DFT results

ordered Mg0.25Cd0.25Zn0.5O [Pm, monoclinic], (010) plane strained biaxially by +1% / GGA-PBEsol (remark: doubtful) / directionally averaged long-wavelength refractive index 2.287
zinc metasilicate [Ibam, orthorhombic] / r²SCAN / directionally averaged long-wavelength refractive index 1.602; vs experimental value: ZnSiO3 (amorphous): refractive index 1.65 (at 589 nm)
Na2PbSiSe4 [I-42m] / GGA-PBEsol / directionally averaged long-wavelength refractive index 2.530
CuAu-ordered Ga2PAs [P-4m2] / GGA-PBEsol (remark: doubtful) / directionally averaged long-wavelength refractive index 3.497